r²SCAN ΔSCF on r²SCAN+rVV10 geometries gives a surface Mg atom (bonded to 5 O, and to O of the adsorbate; 0.1 Å above the adsorbate-free surface's top heavy atom) beside intact adsorbed hexafluoroacetylacetone (enol) on clean MgO(100) (coverage 0.71 × 10¹⁴ cm⁻²) (remark: its lab check passed, but had no case like this; its calibration, in a metal, may not carry over; at best metastable, as a reacted form is lower; a bond of the surface opens) a binding energy E_b of the magnesium 2p3/2 level with respect to the vacuum level of the surface without adsorbates (calibrated to one measured line) of 53.76 eV.